Simulation summary

Pr3TiSb5 in P63/mcm; r2SCAN+rVV10; EF-referenced center of mass of the occupied Sb 5p partial DOS: -2.64 eV
La₆SiAs₂Te₃ in C2/m, No. 12; r2SCAN+rVV10; EF-referenced center of mass of the occupied As 4s partial DOS: -10.51 eV; occupation n_4p per As atom: 3.8; EF-referenced center of mass of the occupied As 4p partial DOS: -2.52 eV; occupation n_5s per Te atom: 1.6; EF-referenced center of mass of the occupied Te 5s partial DOS: -11.82 eV; occupation n_5p per Te atom: 4.4
La2Au2As3 in C2/m; r²SCAN; EF-referenced center of mass of the occupied As 4s partial DOS: -11.18 eV; occupation n_4p per As atom: 3.7; EF-referenced center of mass of the occupied As 4p partial DOS: -3.17 eV
La₃CTe₂ in C2/c, No. 15; r2SCAN+rVV10; EF-referenced center of mass of the occupied Te 5s partial DOS: -11.88 eV; occupation n_5p per Te atom: 4.4; EF-referenced center of mass of the occupied Te 5p partial DOS: -3.60 eV
Y₈GeTe₄S₃ in R3̄m, No. 166; r2SCAN+rVV10; EF-referenced center of mass of the occupied Te 5s partial DOS: -12.47 eV; occupation n_5p per Te atom: 4.6; EF-referenced center of mass of the occupied Te 5p partial DOS: -4.07 eV; occupation n_3p per S atom: 4.6; EF-referenced center of mass of the occupied S 3p partial DOS: -5.52 eV
UPdAs₂ in P4/nmm, No. 129; r²SCAN; EF-referenced center of mass of the occupied As 4s partial DOS: -10.93 eV; occupation n_4p per As atom: 3.3; EF-referenced center of mass of the occupied As 4p partial DOS: -3.20 eV
BaGaBi₂ in P4/mmm, No. 123; r2SCAN+rVV10; EF-referenced center of mass of the occupied Bi 6s partial DOS: -10.63 eV; occupation n_6p per Bi atom: 3.5; EF-referenced center of mass of the occupied Bi 6p partial DOS: -2.20 eV
Ga2BiAs in P-4m2; r2SCAN+rVV10; EF-referenced center of mass of the occupied Bi 6p partial DOS: -2.94 eV; occupation n_4s per As atom: 1.5; EF-referenced center of mass of the occupied As 4s partial DOS: -11.56 eV; occupation n_4p per As atom: 3.6; EF-referenced center of mass of the occupied As 4p partial DOS: -3.68 eV
AgIn4SbSe8 in R3m; r2SCAN+rVV10; EF-referenced center of mass of the occupied Sb 5s partial DOS: -8.00 eV; occupation n_5p per Sb atom: 2.4; occupation n_4p per Se atom: 4.6; EF-referenced center of mass of the occupied Se 4p partial DOS: -2.84 eV
Y₆CTe₂ in P2₁/c, No. 14; r2SCAN+rVV10; EF-referenced center of mass of the occupied Te 5p partial DOS: -4.64 eV
EuPd₃S₄ in Pm3̄n, No. 223; r²SCAN; EF-referenced center of mass of the occupied S 3p partial DOS: -4.00 eV
LaCoAs₂ in Cmmm, No. 65; r²SCAN; EF-referenced center of mass of the occupied As 4s partial DOS: -11.17 eV; occupation n_4p per As atom: 3.6; EF-referenced center of mass of the occupied As 4p partial DOS: -3.44 eV